Calculated properties

Q: What does PBEsol give for MnBO3 (No. 62)?
A: The theoretical density is 4.22 g/cm^3 and the density of states at the Fermi energy is 0.37 per eV per atom.

Task: estimate the r2SCAN+U result for K2NaMnCl6 (No. 14).
Answer: net magnetization 0.40 μB per atom

Task: estimate the PBE result for Ta3MnFe2 (P-3m1).
Answer: theoretical density 13.67 g/cm^3, E_hull (compound itself excluded from the hull) 39 meV/atom, energy of cohesion 6.54 eV atom⁻¹ and density of states at the Fermi energy 0.76 per eV per atom

Q: What does PBE give for NbB6 (No. 221)?
A: The computed bandgap energy is 0.00 eV.

Task: estimate the HSE06 result for AgCu3I4 (No. 215).
Answer: computed bandgap energy 2.74 eV

Task: estimate the r2SCAN+DMFT on the frontier bands at 600 K, paramagnetic result for Na2RhO3 (No. 12) (bands: r2scan, kelvin: 600).
Answer: long-time local moment mz (frontier-band DMFT, PM phase) 1 μ_B

Task: estimate the at 2090 nm, r2SCAN carried to HSE06's gap by Miller's rule result for NaCaAs (F-43m) (wavelength: 2090).
Answer: largest effective nonlinear optical coefficient d_eff under phase matching at 2090 nm 0.00 pm/V, NLO FOM d²/n³ (phase-matched, 2090 nm) 0.00 pm²/V², orientationally averaged second-order non-linear coefficient d for a 2090 nm pump 1.63 pm/V and largest second-harmonic d coefficient for all-parallel polarisations at a fundamental wavelength of 2090 nm 2.23 pm/V

Q: What does r2SCAN give for rock-salt EuSe (No. 225)?
A: The shear elastic modulus is 34.1 GPa and the Young's modulus is 82 GPa.